Simulation summary

Formula	Symmetry	System	Functional	Remark	Result
indium phosphide	-	platinum atom occupying an indium lattice site (Pt_In)	DFT-HSE06	-	zero phonon line (hole capture at charge -1) 0.79 eV; relaxation energy (hole capture at charge -1) 0.18 eV; mean phonon energy (hole capture at charge -1) 22 meV; lower bound on the Huang Rhys factor (hole capture at charge -1) 8.0; classical barrier to nonradiative capture (hole capture at charge -1) 0.52 eV; emission peak if radiative (hole capture at charge -1) 0.61 eV
MgO	Fm-3m	As on Mg's site	r2SCAN with HSE06 band edges	an unsure finite-size correction	zero phonon line (electron capture at charge +3) 3.75 eV; relaxation energy (electron capture at charge +3) 2.05 eV; mean phonon energy (electron capture at charge +3) 73 meV; lower bound on the Huang Rhys factor (electron capture at charge +3) 28.2; classical barrier to nonradiative capture (electron capture at charge +3) 0.35 eV; emission width at 300 K (electron capture at charge +3) 0.97 eV
α-quartz silica	P3221	zinc at an interstitial site (Zn_i)	r2SCAN with HSE06 band edges	a lower state may be missing; an unsure finite-size correction; a charge may not be stable	zero phonon line (hole capture at charge +1) 4.58 eV; relaxation energy (hole capture at charge +1) 2.03 eV; mean phonon energy (hole capture at charge +1) 58 meV; classical barrier to nonradiative capture (hole capture at charge +1) 0.80 eV; emission width at 300 K (hole capture at charge +1) 0.90 eV
2H-tungsten diselenide	-	bismuth atom occupying a selenium lattice site (Bi_Se)	DFT-HSE06	not checked against measurements	zero phonon line (electron capture at charge 0) 1.26 eV; relaxation energy (electron capture at charge 0) 0.09 eV; mean phonon energy (electron capture at charge 0) 19 meV; lower bound on the Huang Rhys factor (electron capture at charge 0) 5.0; classical barrier to nonradiative capture (electron capture at charge 0) 3.60 eV; emission peak if radiative (electron capture at charge 0) 1.16 eV
aluminum arsenide	-	manganese atom occupying an aluminum lattice site (Mn_Al)	r2SCAN with HSE06 band edges	this method missed its lab check on levels	zero phonon line (electron capture at charge 0) 1.38 eV; relaxation energy (electron capture at charge 0) 0.17 eV; mean phonon energy (electron capture at charge 0) 40 meV; lower bound on the Huang Rhys factor (electron capture at charge 0) 4.2; classical barrier to nonradiative capture (electron capture at charge 0) 2.22 eV; emission width at 300 K (electron capture at charge 0) 0.24 eV
calcium fluoride	Fm-3m	arsenic at an interstitial site (As_i)	r2SCAN with HSE06 band edges	a lower state may be missing	zero phonon line (hole capture at charge +1) 4.72 eV; relaxation energy (hole capture at charge +1) 2.66 eV; mean phonon energy (hole capture at charge +1) 36 meV; lower bound on the Huang Rhys factor (hole capture at charge +1) 74.7; classical barrier to nonradiative capture (hole capture at charge +1) 0.40 eV; emission width at 300 K (hole capture at charge +1) 0.94 eV
CuAu-ordered GaAlAs2	P-4m2	H on As's site, an ordered alloy	r2SCAN with HSE06 band edges	-	zero phonon line (electron capture at charge +2) 1.06 eV; relaxation energy (electron capture at charge +2) 0.39 eV; mean phonon energy (electron capture at charge +2) 29 meV; lower bound on the Huang Rhys factor (electron capture at charge +2) 13.6; classical barrier to nonradiative capture (electron capture at charge +2) 0.29 eV; emission width at 300 K (electron capture at charge +2) 0.35 eV
cristobalite-like germanium diselenide	I-42d	chlorine atom occupying a selenium lattice site (Cl_Se)	DD-RSH-CAM	a charge may not be stable; this method missed its lab check on levels	zero phonon line (hole capture at charge 0) 1.60 eV; relaxation energy (hole capture at charge 0) 0.90 eV; mean phonon energy (hole capture at charge 0) 18 meV; lower bound on the Huang Rhys factor (hole capture at charge 0) 51.2; classical barrier to nonradiative capture (hole capture at charge 0) 0.14 eV; emission peak if radiative (hole capture at charge 0) 0.70 eV
alpha-Ga2O3	R-3c	Fe on Ga's site	r2SCAN with HSE06 band edges	a charge may not be stable; this method missed its lab check on levels	zero phonon line (electron capture at charge +1) 3.04 eV; relaxation energy (electron capture at charge +1) 1.07 eV; mean phonon energy (electron capture at charge +1) 75 meV; lower bound on the Huang Rhys factor (electron capture at charge +1) 14.4; classical barrier to nonradiative capture (electron capture at charge +1) 0.90 eV; emission width at 300 K (electron capture at charge +1) 0.70 eV
rutile germanium dioxide	P42/mnm	indium atom occupying a germanium lattice site (In_Ge)	r2SCAN with HSE06 band edges + a polaron self-interaction correction	this method missed its lab check on levels	zero phonon line (electron capture at charge 0) 3.09 eV; relaxation energy (electron capture at charge 0) 1.05 eV; mean phonon energy (electron capture at charge 0) 64 meV; lower bound on the Huang Rhys factor (electron capture at charge 0) 16.4; classical barrier to nonradiative capture (electron capture at charge 0) 0.99 eV; emission width at 300 K (electron capture at charge 0) 0.66 eV
3C-SiC	F-43m	Ir on Si's site	r2SCAN with HSE06 band edges	-	zero phonon line (hole capture at charge 0) 2.00 eV; relaxation energy (hole capture at charge 0) 0.26 eV; mean phonon energy (hole capture at charge 0) 86 meV; lower bound on the Huang Rhys factor (hole capture at charge 0) 3.1; classical barrier to nonradiative capture (hole capture at charge 0) 2.88 eV; emission width at 300 K (hole capture at charge 0) 0.37 eV
cuprite cuprous oxide	-	nitrogen atom occupying an oxygen lattice site (N_O)	DFT-HSE06	not checked against measurements	zero phonon line (electron capture at charge 0) 1.43 eV; relaxation energy (electron capture at charge 0) 0.04 eV; emission peak if radiative (electron capture at charge 0) 1.38 eV; emission width at 300 K (electron capture at charge 0) 0.11 eV
HfO2	Pca21	As on O's site, on the 4a site with 3 Hf + 1 O neighbours at a mean 2.21 Å	DFT-HSE06	a charge may not be stable; not checked against measurements	zero phonon line (hole capture at charge -1) 3.35 eV; relaxation energy (hole capture at charge -1) 1.11 eV; mean phonon energy (hole capture at charge -1) 49 meV; classical barrier to nonradiative capture (hole capture at charge -1) 1.14 eV; emission peak if radiative (hole capture at charge -1) 2.24 eV; emission width at 300 K (hole capture at charge -1) 0.64 eV
zirconia	P42/nmc	vanadium atom occupying a zirconium lattice site	DFT-HSE06	a charge may not be stable; this method missed its lab check on levels	zero phonon line (hole capture at charge -1) 2.89 eV; relaxation energy (hole capture at charge -1) 1.37 eV; mean phonon energy (hole capture at charge -1) 62 meV; lower bound on the Huang Rhys factor (hole capture at charge -1) 22.3; classical barrier to nonradiative capture (hole capture at charge -1) 0.42 eV; emission peak if radiative (hole capture at charge -1) 1.51 eV
zinc blende Ge0.5Si0.5	-	chromium at an interstitial site (Cr_i)	r2SCAN with HSE06 band edges	a lower state may be missing	zero phonon line (hole capture at charge 0) 0.93 eV
ordered Sc0.125Al0.875N	Cm	chlorine atom occupying a nitrogen lattice site (Cl_N), chemically ordered alloy, 2a site, 4 Al neighbors, mean bond length 1.94 Å	r2SCAN with HSE06 band edges + a polaron self-interaction correction	a charge may not be stable	zero phonon line (hole capture at charge +1) 4.60 eV; relaxation energy (hole capture at charge +1) 0.70 eV; mean phonon energy (hole capture at charge +1) 84 meV; lower bound on the Huang Rhys factor (hole capture at charge +1) 8.3; classical barrier to nonradiative capture (hole capture at charge +1) 5.46 eV; emission width at 300 K (hole capture at charge +1) 0.59 eV
AlSb	F-43m	interstitial Ti	DFT-HSE06	a lower state may be missing; a charge may not be stable; this method missed its lab check on levels	zero phonon line (electron capture at charge +2) 1.51 eV; relaxation energy (electron capture at charge +2) 0.10 eV; mean phonon energy (electron capture at charge +2) 34 meV; lower bound on the Huang Rhys factor (electron capture at charge +2) 3.0; classical barrier to nonradiative capture (electron capture at charge +2) 4.97 eV; emission peak if radiative (electron capture at charge +2) 1.41 eV
cubic diamond (carbon)	-	substitutional lead (Pb_C)	DD-RSH-CAM	not converged with the cell's size	zero phonon line (electron capture at charge +1) 5.11 eV; relaxation energy (electron capture at charge +1) 0.19 eV; mean phonon energy (electron capture at charge +1) 145 meV; lower bound on the Huang Rhys factor (electron capture at charge +1) 1.3; classical barrier to nonradiative capture (electron capture at charge +1) 31.86 eV; emission peak if radiative (electron capture at charge +1) 4.92 eV
cubic Sc2O3	Ia-3	Cr on Sc's site, on the 8a site with 6 O neighbours at a mean 2.12 Å	DFT-HSE06	this method missed its lab check on levels	zero phonon line (electron capture at charge +1) 4.32 eV; relaxation energy (electron capture at charge +1) 1.06 eV; mean phonon energy (electron capture at charge +1) 78 meV; lower bound on the Huang Rhys factor (electron capture at charge +1) 13.5; classical barrier to nonradiative capture (electron capture at charge +1) 2.51 eV; emission peak if radiative (electron capture at charge +1) 3.26 eV
cubic perovskite strontium titanate	-	cobalt at an interstitial site (Co_i)	DD-RSH-CAM	a lower state may be missing; this method missed its lab check on levels	zero phonon line (electron capture at charge +3) 2.62 eV; relaxation energy (electron capture at charge +3) 1.60 eV; mean phonon energy (electron capture at charge +3) 86 meV; lower bound on the Huang Rhys factor (electron capture at charge +3) 18.6; classical barrier to nonradiative capture (electron capture at charge +3) 0.16 eV; emission peak if radiative (electron capture at charge +3) 1.02 eV
zinc orthostannate	P4122	gold atom occupying a zinc lattice site (Au_Zn), at the 4c position, 4 × O at ⟨d⟩ = 1.99 Å	DFT-HSE06	-	zero phonon line (hole capture at charge -1) 2.05 eV; relaxation energy (hole capture at charge -1) 0.77 eV; mean phonon energy (hole capture at charge -1) 56 meV; lower bound on the Huang Rhys factor (hole capture at charge -1) 13.7; classical barrier to nonradiative capture (hole capture at charge -1) 0.54 eV; emission peak if radiative (hole capture at charge -1) 1.29 eV
c-boron phosphide	-	aluminum at an interstitial site (Al_i)	r2SCAN with HSE06 band edges	a lower state may be missing; an unsure finite-size correction	zero phonon line (electron capture at charge +3) 1.20 eV; relaxation energy (electron capture at charge +3) 0.05 eV; emission width at 300 K (electron capture at charge +3) 0.12 eV
ferroelectric lithium niobate	R3c	copper at an interstitial site (Cu_i)	DFT-HSE06	a lower state may be missing; the guest may have taken a host atom's site; this method missed its lab check on levels	zero phonon line (hole capture at charge +1) 3.13 eV; relaxation energy (hole capture at charge +1) 1.29 eV; mean phonon energy (hole capture at charge +1) 55 meV; classical barrier to nonradiative capture (hole capture at charge +1) 0.65 eV; emission peak if radiative (hole capture at charge +1) 1.84 eV; emission width at 300 K (hole capture at charge +1) 0.71 eV
tetragonal lead titanate	-	cobalt atom occupying a titanium lattice site (Co_Ti)	r2SCAN with HSE06 band edges	this method missed its lab check on levels	zero phonon line (hole capture at charge -2) 1.66 eV; relaxation energy (hole capture at charge -2) 0.86 eV; mean phonon energy (hole capture at charge -2) 59 meV; lower bound on the Huang Rhys factor (hole capture at charge -2) 14.5; classical barrier to nonradiative capture (hole capture at charge -2) 0.19 eV; emission width at 300 K (hole capture at charge -2) 0.59 eV